Calculated properties

With r²SCAN+rVV10, we obtain for O2 on an initially clean (100) surface of TiN (associative (non-dissociative) adsorption at 0.86 nm⁻²) a d_min(O_ads-Ti_surf) of 1.91 Å and a largest change in O-O bond length on adsorption of 0.208 Å. Calculations on atomic O adsorbed on chlorinated rutile TiO2(110), with 2.6 terminal Cl and 2.6 bridging Cl per nm² (surface concentration 0.87E14 cm-2) with r²SCAN+rVV10 (remark: a bond of the surface opens) yield a d_min(O_ads-Ti_surf) of 1.79 Å.